Q: What does r2SCAN+rVV10 give for SiH₃(NiPr₂) adsorbate on non-crystalline SiO₂ with an areal density of 4.1 OH groups per nm² (coverage 0.69 × 10¹⁴ cm⁻², molecular state) (remark: this method missed its lab check; one small patch, and a learned potential made the glass; the surface is metastable, as it has a lower form; at best metastable, as a reacted form is lower in r2SCAN+rVV10)?
A: The adsorption energy, defined as E(adsorbate/surface) − E(surface) − E(free adsorbate) is -0.88 eV.

Task: estimate the r2SCAN+rVV10 result for benzene adsorbed on bare CoSi2(111), ending in a Si-Co-Si trilayer (coverage 0.91 × 10¹⁴ cm⁻², molecular state) (remark: not checked against measurements).
Answer: adsorption energy, defined as E(adsorbate/surface) − E(surface) − E(free adsorbate) -1.05 eV

Q: What does rev-vdW-DF2 give for SiI₃CH₂CHCH₂ on the Si-terminated PtSi(011) surface (axes b < a < c) (remark: this method missed its lab check)?
A: The energy of adsorption (negative = exothermic) is -2.03 eV and the E_f (vs. CH₄(g), SiH₄(g), HI(g), H₂(g)) is -1.22 eV.

Task: estimate the RPBE//rev-vdW-DF2 result for Mo(CH2CHCH2)Cp(CO)2 adsorbed on Mo(110) precovered with 1.7 CH2CHCH2 per nm² (1.75 nm² of surface per periodic cell) (remark: the same calculation in rev-vdW-DF2 missed its lab check on clean surfaces; an adsorbed state may be short-lived).
Answer: energy of adsorption (negative = exothermic) -1.73 eV

Task: estimate the optB88-vdW//rev-vdW-DF2 result for WOBr adsorbed on W(110) (remark: the same calculation in rev-vdW-DF2 missed its lab check).
Answer: energy of adsorption (negative = exothermic) -6.65 eV and E_form using solid W and HBr, H₂O and H₂ gases as references -2.92 eV

Q: What does RPBE-D3//r2SCAN+rVV10 give for BF₃ adsorbate on non-crystalline InGaZnO₄ with an areal density of 6.9 OH groups per nm² (coverage 0.86 × 10¹⁴ cm⁻², molecular state) (remark: not checked against measurements; partly dissociated, with a bond stretched by over 18%; one small patch, and a learned potential made the glass; the surface is metastable, as it has a lower form; a bond of the surface opens)?
A: The adsorption energy, defined as E(adsorbate/surface) − E(surface) − E(free adsorbate) is -1.46 eV.

Task: estimate the rev-vdW-DF2//r2SCAN+rVV10 result for B2H6 adsorbed on fluorinated monoclinic HfO2(001), with 7.6 bridging F per nm² (coverage 0.95 per nm², intact) (remark: not checked against measurements; one of several forms of this termination; the surface is metastable, as it has a lower form; at best metastable, as a reacted form is lower in r2SCAN+rVV10).
Answer: adsorption energy, defined as E(adsorbate/surface) − E(surface) − E(free adsorbate) -0.45 eV

Q: What does r2SCAN+rVV10 give for atomic N adsorbed on 4H-SiC(0001), with one H on each top Si atom (adsorbate density 1.02 nm^-2) (remark: not checked against measurements; at best metastable, as a reacted form is lower in r2SCAN+rVV10; a bond of the surface opens)?
A: The adsorption energy, defined as E(adsorbate/surface) − E(surface) − E(free adsorbate) is -1.83 eV and the adsorption energy referenced to half a gas-phase N₂ molecule is 2.97 eV.

Task: estimate the optB88-vdW//rev-vdW-DF2 result for AlCl on the Al-terminated (110) surface of Al₃Ta (remark: the same calculation in rev-vdW-DF2 missed its lab check; some starts fell apart, so it may be short-lived).
Answer: energy of adsorption (negative = exothermic) -1.41 eV and E_form (ref. Al(s), HCl(g), H₂(g)) -1.21 eV

Task: estimate the ωB97M-V//r2SCAN+rVV10 result for HNMe2 adsorbed on diamond(100)-(2×1), with one H on each dimer atom (coverage 0.99 per nm², intact) (remark: not checked against measurements).
Answer: adsorption energy, defined as E(adsorbate/surface) − E(surface) − E(free adsorbate) -0.35 eV

Task: estimate the r2SCAN+rVV10//rev-vdW-DF2 result for CH₄ adsorbed on Rh(111) already carrying 6.0 CH₃ adsorbates per square nanometre (1.01 nm² of surface per periodic cell) (remark: the same calculation in rev-vdW-DF2 missed its lab check on clean surfaces; the search may have missed a lower arrangement of the layer; the slab's lower magnetic state isn't used).
Answer: energy of adsorption (negative = exothermic) -0.21 eV and change in adsorption energy relative to the clean surface (positive = weaker binding) 0.00 eV

Task: estimate the rev-vdW-DF2 result for Al(CH₃)F₂ on the (0001) surface of ruthenium (remark: this method missed its lab check; some starts fell apart, so it may be short-lived).
Answer: energy of adsorption (negative = exothermic) -1.41 eV and E_form using solid Al and CH₄, HF and H₂ gases as references -3.47 eV